DFT results

Formula; Symmetry; Theory; Near-Fermi-level density of states (DOS, window half-width ≈ 0.2 eV) [states/eV per atom]; Directionally averaged bare plasma frequency [eV]; Drude ħω_p (ab-plane component) [eV]; ωp ∥ c [eV]; ⟨ρλ⟩ (orientational average) [10⁻¹⁶ Ω m²]; Resistivity–mean free path product in the basal plane [10⁻¹⁶ Ω m²]
Al₃MoNi₂; P4/mmm, no. 123; DFT (r2SCAN); 0.376; 4.604; 4.532; 4.746; 13.99; 13.85